Simulation summary

| crystal | space group | theory | result |
|---|---|---|---|
| Mn3Fe4V6O24 | P-1 | r²SCAN+U | thermal-conductivity-weighted median phonon mean free path Λ_50 at 300 K (Boltzmann transport, r2SCAN with Hubbard U) 9.6 nm; Γ_4ph/Γ_total of heat-carrying phonons at 300 K (r2SCAN+U, BTE) 14.2 % |
| RaCr2O6 | Cmcm | r²SCAN+U | thermal-conductivity-weighted median phonon mean free path Λ_50 at 300 K (Boltzmann transport, r2SCAN with Hubbard U) 4.6 nm; Γ_4ph/Γ_total of heat-carrying phonons at 300 K (r2SCAN+U, BTE) 13.8 % |
| BaMg2V2O8 | I41/acd | r²SCAN+U | thermal-conductivity-weighted median phonon mean free path Λ_50 at 300 K (Boltzmann transport, r2SCAN with Hubbard U) 18.8 nm; Γ_4ph/Γ_total of heat-carrying phonons at 300 K (r2SCAN+U, BTE) 4.9 % |
| ilmenite-type MnGeO3 | R-3 | r²SCAN+U | thermal-conductivity-weighted median phonon mean free path Λ_50 at 300 K (Boltzmann transport, r2SCAN with Hubbard U) 56.0 nm; Γ_4ph/Γ_total of heat-carrying phonons at 300 K (r2SCAN+U, BTE) 6.0 % |
| ZnNi4O5 | C2/m | r²SCAN+U | thermal-conductivity-weighted median phonon mean free path Λ_50 at 300 K (Boltzmann transport, r2SCAN with Hubbard U) 117.4 nm; Γ_4ph/Γ_total of heat-carrying phonons at 300 K (r2SCAN+U, BTE) 8.2 %; r2SCAN+U isotope effect P = κ_pure/κ_nat − 1 on the lattice thermal conductivity at 300 K 2.3 % |
| Li2CoO2 | P-3m1 | r²SCAN+U | thermal-conductivity-weighted median phonon mean free path Λ_50 at 300 K (Boltzmann transport, r2SCAN with Hubbard U) 28.0 nm; Γ_4ph/Γ_total of heat-carrying phonons at 300 K (r2SCAN+U, BTE) 7.2 % |
| Mn2VO5 | C2/c | r²SCAN+U | thermal-conductivity-weighted median phonon mean free path Λ_50 at 300 K (Boltzmann transport, r2SCAN with Hubbard U) 8.2 nm; Γ_4ph/Γ_total of heat-carrying phonons at 300 K (r2SCAN+U, BTE) 11.7 %; κ_L/κ_L,bulk for 50 nm grains at 300 K (r2SCAN+U) 76 % |
| MgNi2F6 | P-31m | r²SCAN+U | thermal-conductivity-weighted median phonon mean free path Λ_50 at 300 K (Boltzmann transport, r2SCAN with Hubbard U) 23.1 nm; Γ_4ph/Γ_total of heat-carrying phonons at 300 K (r2SCAN+U, BTE) 6.0 % |